K₃TeO₃F₃ (R3) was studied in r2SCAN + spin-orbit coupling, where its SOC-induced valence-band spin splitting equals 5 meV and its spin-orbit-induced spin splitting in the conduction band equals 0.00 meV. ZnAuLa (P6̄m2) was studied in DFT-r2SCAN, where its main component Vzz of the EFG tensor at La equals 1.51 ×10²¹ V/m², its La quadrupolar asymmetry parameter ηQ equals 0.00, its magnitude of e²qQ/h at the La site equals 7.51 MHz, its highest La NQR frequency equals 1.61 MHz, its main component Vzz of the EFG tensor at Zn equals 9.28 ×10²¹ V/m² and its Zn quadrupolar asymmetry parameter ηQ equals 0.00. Ru₆UP₄ (P6̄m2) was studied in DFT-r2SCAN, where its ωp equals 2.33 eV, its root-mean-square Fermi velocity equals 2.06 ×10⁵ m/s, its ρ·λ equals 22.7 ×10⁻¹⁶ Ω m², its minimum unscreened plasma frequency equals 1.93 eV, its ħω_p (max) equals 2.98 eV and its product of resistivity and electron mean free path along the most favourable axis equals 15.3 ×10⁻¹⁶ Ω m². Within DFT-r2SCAN, RhCuCa₂N₂ (Pmmm) is found to have a volume-normalized absorption cross section of a small nanosphere in water (400–700 nm) of 23 μm²/μm³ and a volume-normalized absorption cross section of a small nanosphere in water (700–1350 nm) of 6.0 μm²/μm³. Within r2SCAN+rVV10, Ba2ZnBi3 (Pmm2) is found to have a ΔHf of -0.70 eV per atom. Within r2SCAN+U, USr₂Cs₃O₆ (C2/m) is found to have a volume per atom of 20.2 A^3/atom. Ti₆BSb₂ (P6̄2m) was studied in DFT-r2SCAN, where its shortest Ti–B bond length equals 2.36 Å and its shortest Ti–Sb bond length equals 2.80 Å. Within DFT-r2SCAN, Al₃PdRhNiZr₃ (P6̄) is found to have a reflectance dip wavelength of 670 nm and a reflectance at the local minimum of the reflection spectrum of 56 %. AgVWO6 (P-31c) was studied in r2SCAN shifted to the HSE06 gap, where its long-wavelength limit of the optical refractive index n∞ equals 2.83, its optical permittivity ε_opt equals 8.03, its index of refraction at 589 nm equals 3.82, its long-wavelength birefringence equals 0.061, its birefringence at 589 nm equals 0.056 and its threshold energy for direct absorption of 1 per micrometer equals 1.69 eV. SnPdCe (P6̄2m) was studied in DFT-HSE06, where its calculated bandgap equals 0.00 eV. Sc₄Sb₂AsTe (P2/m) was studied in DFT-r2SCAN, where its bare intraband plasma frequency ħω_p equals 3.44 eV, its lowest of the three principal unscreened plasma energies equals 3.37 eV, its lowest plasmon energy equals 16.31 eV, its percentage of solar radiation absorbed by an opaque slab equals 59 %, its luminous transmittance T_lum for a 10 nm thin film equals 36 % and its spectral width of the hyperbolic regime equals 0.00 eV. Within DFT-r2SCAN, V2WMo2 (C2/m) is found to have an elastic stiffness constant C46 of -18.6 GPa. Within DFT-r2SCAN, TiV4S8 (P63/mmc) is found to have a net magnetic moment μ of 0.02 μB per atom. VLi₂F₆ (P4₂/mnm) was studied in DFT-HSE06, where its largest absolute integrated magnetization in any V atomic sphere equals 0.78 Bohr magnetons. Within DFT-r2SCAN, Fe₅Si₃ (Cmmm) is found to have an ωp of 2.42 eV, a root-mean-square Fermi velocity of 3.12 ×10⁵ m/s, a ρ·λ of 27.7 ×10⁻¹⁶ Ω m², a minimum unscreened plasma frequency of 0.85 eV, a ħω_p (max) of 3.46 eV and a product of resistivity and electron mean free path along the most favourable axis of 14.5 ×10⁻¹⁶ Ω m². Ga₂ZnPdCa (I4̄m2) was studied in DFT-r2SCAN, where its D(EF) equals 0.44 per eV per atom.